First-principles data

With WC, we obtain for the (0001) facet of rhombohedral Au2CuZn4 (space group R-3m) (13.6 Å thick film) an electronic DOS in a window of about ±0.2 eV centered on the Fermi energy of 0.273 states/eV per atom. Calculations on the (110) facet of tetragonal Pd4NiIn5 (space group P4/mmm) (6.8 Å thick film) with DFT (PBEsol) yield an electronic DOS in a window of about ±0.2 eV centered on the Fermi energy of 0.538 states/eV per atom. Calculations on the (010) surface of CaLa2Ni4Ga2 (space group C2/m) (6.2 Å film) with BEEF-vdW yield an electronic DOS in a window of about ±0.2 eV centered on the Fermi energy of 0.836 states/eV per atom. With r2SCAN meta-GGA, we obtain for a (10-10) film of CaPtAl (about 12 Å thick (on the ordered crystal's own axes), with Sr for the outermost Ca) (remark: doubtful) an electronic DOS in a window of about ±0.2 eV centered on the Fermi energy of 0.496 states/eV per atom. With WC, we obtain for orthorhombic TiMoAl2 (space group Imm2) an electronic DOS in a window of about ±0.2 eV centered on the Fermi energy of 0.730 states/eV per atom and a Fermi velocity averaged over the Fermi surface of 2.576 10⁵ m/s. With HSEsol, we obtain for the (001) surface of ScPtIn2 (space group Cmcm) (11.4 Å film) an electronic DOS in a window of about ±0.2 eV centered on the Fermi energy of 0.443 states/eV per atom. Calculations on the (110) facet of monoclinic ordered In0.5Ga0.5Bi (space group C2/m) (4.3 Å thick film) with HSE06 hybrid DFT yield an electronic DOS in a window of about ±0.2 eV centered on the Fermi energy of 0.214 states/eV per atom. With r2SCAN+rVV10, we obtain for the (010) surface of InAuNiSn (space group C2/m) (6.2 Å film) an electronic DOS in a window of about ±0.2 eV centered on the Fermi energy of 0.479 states/eV per atom. With DFT-LDA, we obtain for cubic MnCo2Al (space group Fm-3m) an electronic DOS in a window of about ±0.2 eV centered on the Fermi energy of 0.536 states/eV per atom, a Fermi velocity averaged over the Fermi surface of 1.460 10⁵ m/s, a near-EF spin polarization of 90.51 % and a largest atomic spin magnetic moment of 2.501 μB. With r2SCAN meta-GGA, we obtain for tetragonal MnFe3Ni2 (space group P4mm) (remark: doubtful: it relaxed to a cell whose proportions differ from the given one's by over 8%) an electronic DOS in a window of about ±0.2 eV centered on the Fermi energy of 0.827 states/eV per atom, a near-EF spin polarization of -68.09 % and a largest atomic spin magnetic moment of 3.662 μB. With DFT (PBEsol), we obtain for the (110) surface of LiPdH (space group P4/mmm) (3.9 Å film) an electronic DOS in a window of about ±0.2 eV centered on the Fermi energy of 0.147 states/eV per atom. Calculations on trigonal MgScIr2Ga2 (space group P-3m1) with HSE06 hybrid DFT yield an electronic DOS in a window of about ±0.2 eV centered on the Fermi energy of 0.187 states/eV per atom. With HSE06 hybrid DFT, we obtain for the (110) facet of tetragonal RuRhPt2Al4 (space group P4mm) (8.7 Å thick film) an electronic DOS in a window of about ±0.2 eV centered on the Fermi energy of 0.217 states/eV per atom. With r2SCAN+SOC, we obtain for the (10-10) surface of ScTiSnN (space group P63mc) (13.7 Å film) an electronic DOS in a window of about ±0.2 eV centered on the Fermi energy of 0.572 states/eV per atom. Calculations on orthorhombic AuAgCu2 (space group Pmmm) with r2SCAN meta-GGA yield an electronic DOS in a window of about ±0.2 eV centered on the Fermi energy of 0.264 states/eV per atom and a Fermi velocity averaged over the Fermi surface of 10.78 10⁵ m/s. With rev-vdW-DF2, we obtain for the (11-20) facet of trigonal HfZrSbAs (space group P-3m1) (7.7 Å thick film) an electronic DOS in a window of about ±0.2 eV centered on the Fermi energy of 0.687 states/eV per atom.